DFT results

Formula & Space group & Functional & Calculated E$_g$^SOC [eV] \\
\hline
Ca$_7$Co$_4$Sn$_{13}$ & #83 & r2SCAN & 0.00 \\
HfAuGa$_2$ & #123 & r2SCAN & 0.00 \\